When Co2CuAl3 [P-3m1] is calculated with r2SCAN, the cell volume per atom is 12 Å³ per atom.
When monoclinic ThCI [C2/m] is calculated with r2SCAN+rVV10, the cell volume per atom is 27 Å³ per atom.
When NaAgBr4 [P-1] is calculated with r2SCAN+rVV10, the cell volume per atom is 29 Å³ per atom.
When trigonal Cu2PdTe2I2 [P-3m1] is calculated with r2SCAN+rVV10, the cell volume per atom is 27 Å³ per atom.